Calculated properties

DFT-HSE06 run on Au2CdPbS4 [Pmn21] finished: calculated min. direct gap = 0.871 eV
DFT (LDA) run on Au2RuBr6 [R-3] finished: calculated band gap = 0.00 eV
DFT-r2SCAN run on scheelite-type LuVO4 [I4_1/a], +1% uniaxial strain parallel to [110] finished: photon energy at which the absorption coefficient reaches 10 μm⁻¹ = 3.432 eV, spectral reflectance at 589 nm = 18.39 %, index of refraction n for 589 nm light = 2.501, extinction coefficient k at 589 nm = 0.000, index of refraction n for 193 nm light = 2.132, extinction coefficient k at 193 nm = 1.276
LDA (VWN) run on Mg2InN [R-3m] finished: DOS near EF (about ±0.2 eV) = 0.229 states/eV per atom, mean Fermi velocity ⟨vF⟩ = 6.660 10⁵ m/s